Computed values

## zinc-blende Ge₀.₅Si₀.₅, Re_{Si}
r2SCAN meta-GGA results
Q_Bader(Re), q = +1: 0.09 e
Q_Bader(Re), q = 0: 0.00 e
Q_Bader(Re), q = -1: -0.09 e